Calculated properties

At the PBEsol level, BaSrHf2O6 [R3] (+2.25% shear strain between [0001] and [11-20]) shows a theoretical bandgap energy of 4.4 eV.
According to HISS, Ti4RuPd [P4/mmm] has a frequency of the lowest Γ-point optical mode (negative values denote imaginary frequencies) of 109.0 cm⁻¹.
According to PBEsol, Ga4N2PAs [I-42m] has a frequency of the lowest Γ-point optical mode (negative values denote imaginary frequencies) of 111.2 cm⁻¹.
According to PBEsol, NiAgIn4 [P4/mmm] has a mean atomic volume of 21 Å^3/atom.
According to GW (G0W0 from LDA), rock-salt MgSe [Fm-3m] (-3% biaxial strain in the (001) plane) has a theoretical bandgap energy of 2.6 eV. As measured, unstrained MgSe (zinc blende, F-43m) has a band gap of 4.05 eV (300 K).
According to PBEsol, NbRuMo2 [P4/mmm] has a single-crystal elastic constant C13 of 211.7 GPa, a single-crystal elastic constant C33 of 362.6 GPa, a single-crystal elastic constant C44 of 99.76 GPa, a polarization-averaged intraband plasma energy of 5.853 eV, a basal-plane Drude plasma energy ħω_p of 5.665 eV and a Drude plasma frequency for light polarized along c of 6.212 eV.
According to r2SCAN, Sc2LaCu [P4mm] has a ΔHf of -0.1 eV/atom.
At the r2SCAN level, VGeS4 [I4_1md] shows a theoretical bandgap energy of 0.0 eV.